Calculations on the (11-20) surface of CoCuSn4 (R-3m) (6.6-Å-thick slab) with HSE06 yield a density of electronic states g(E) within roughly 0.2 eV on either side of the Fermi level of 0.509 states/eV per atom.
Calculations on Ir2Mo (Cmcm) with LDA yield a density of electronic states g(E) within roughly 0.2 eV on either side of the Fermi level of 0.655 states/eV per atom.
With GGA-PBEsol, we obtain for the (010) surface of Cu2GeS3 (copper germanium sulfide) (Imm2) (11.0-Å-thick slab) a density of electronic states g(E) within roughly 0.2 eV on either side of the Fermi level of 0.077 states/eV per atom.
Calculations on the (001) surface of Ge2LaNi (Pnma) (15.7-Å-thick slab) with r2SCAN+rVV10 yield a density of electronic states g(E) within roughly 0.2 eV on either side of the Fermi level of 0.504 states/eV per atom.
With GGA-PBEsol, we obtain for the (100) surface of Ga2LaPdSi (Imm2) (6.3-Å-thick slab) a density of electronic states g(E) within roughly 0.2 eV on either side of the Fermi level of 0.698 states/eV per atom.
Calculations on a (11-20)-cut slab of Au2Ga2SnSr (approx. thickness 9 Å, Cd instead of the outermost Au) with HSE06 yield a density of electronic states g(E) within roughly 0.2 eV on either side of the Fermi level of 0.339 states/eV per atom.
Calculations on the (100) surface of InSc2Zr (I-4m2) (4.3-Å-thick slab) with LDA yield a density of electronic states g(E) within roughly 0.2 eV on either side of the Fermi level of 1.538 states/eV per atom.
With HSE06, we obtain for the (100) surface of Ag2CaZn2 (I4/mmm) (8.2-Å-thick slab) (remark: doubtful) a density of electronic states g(E) within roughly 0.2 eV on either side of the Fermi level of 0.402 states/eV per atom.
With HSE06, we obtain for the (100) surface of FeScSi (P4/nmm) (5.8-Å-thick slab) a density of electronic states g(E) within roughly 0.2 eV on either side of the Fermi level of 0.553 states/eV per atom.
With GGA-PBEsol, we obtain for the (0001) surface of Mg3Sc3Y (P63/m) (5.2-Å-thick slab) a density of electronic states g(E) within roughly 0.2 eV on either side of the Fermi level of 2.084 states/eV per atom.
Calculations on the (101) surface of NiCu4Al5 (P4/mmm) (11.6 Å film) with LDA yield a density of electronic states g(E) within roughly 0.2 eV on either side of the Fermi level of 0.307 states/eV per atom.
With HSE03, we obtain for a (0001) film of CoCu4 (about 10 Å thick ({111} on the underlying cubic axes)) a density of electronic states g(E) within roughly 0.2 eV on either side of the Fermi level of 0.299 states/eV per atom, a spin polarisation near the Fermi level of -17.24 % and a maximum atom-resolved spin moment of 2.037 μ_B.
Calculations on a (10-11)-cut slab of CoPt4 (approximately 7 Å thick, {733} in cubic notation) with GGA-PBEsol yield a density of electronic states g(E) within roughly 0.2 eV on either side of the Fermi level of 1.484 states/eV per atom, a spin polarisation near the Fermi level of -17.08 % and a maximum atom-resolved spin moment of 2.006 μ_B.
With OFR2, we obtain for the (100) surface of Hf2Zn2Ga (P4/mbm) (12.8 Å film) a density of electronic states g(E) within roughly 0.2 eV on either side of the Fermi level of 0.630 states/eV per atom.
With HSE06, we obtain for Nb2GaC (niobium gallium carbide) (R-3m) a density of electronic states g(E) within roughly 0.2 eV on either side of the Fermi level of 0.360 states/eV per atom and a Fermi velocity averaged over the Fermi surface of 5.858 10⁵ m/s.
With GGA-PBEsol, we obtain for the (100) surface of GeTe2Y3 (Immm) (4.2-Å-thick slab) a density of electronic states g(E) within roughly 0.2 eV on either side of the Fermi level of 0.601 states/eV per atom.
Calculations on the (11-20) surface of BaCuZn2 (R-3m) (4.3 Å film) with SOGGA yield a density of electronic states g(E) within roughly 0.2 eV on either side of the Fermi level of 0.742 states/eV per atom.
With r²SCAN, we obtain for the (101) surface of AlNNiO (P4/nmm) (6.3-Å-thick slab) a density of electronic states g(E) within roughly 0.2 eV on either side of the Fermi level of 0.269 states/eV per atom.
With r²SCAN, we obtain for the (100) surface of InNp2Rh2 (P4/mbm) (3.7-Å-thick slab) a density of electronic states g(E) within roughly 0.2 eV on either side of the Fermi level of 0.650 states/eV per atom, a spin polarisation near the Fermi level of 11.63 % and a maximum atom-resolved spin moment of 3.956 μ_B.
Calculations on the (010) surface of Ag2GaSnSr (Imm2) (4.5-Å-thick slab) with BLYP yield a density of electronic states g(E) within roughly 0.2 eV on either side of the Fermi level of 0.546 states/eV per atom.
With v2-sregTM, we obtain for the (001) surface of MnGaSn (I4/mmm) (12.2 Å film) a density of electronic states g(E) within roughly 0.2 eV on either side of the Fermi level of 0.594 states/eV per atom, a spin polarisation near the Fermi level of 41.58 % and a maximum atom-resolved spin moment of 2.442 μ_B.
Calculations on the (010) surface of Ir2Pt (Cmcm) (11.6 Å film) with GGA-PBEsol yield a density of electronic states g(E) within roughly 0.2 eV on either side of the Fermi level of 1.094 states/eV per atom.
With GGA-PBEsol, we obtain for a (101)-cut slab of Ag2InSr2 (~9 Å thick, indexed on the ordered crystal's axes, outermost Sr replaced by Ca) a density of electronic states g(E) within roughly 0.2 eV on either side of the Fermi level of 0.654 states/eV per atom.
With HSE06, we obtain for AuCaSnY (F-43m) a density of electronic states g(E) within roughly 0.2 eV on either side of the Fermi level of 0.286 states/eV per atom and a Fermi velocity averaged over the Fermi surface of 5.752 10⁵ m/s.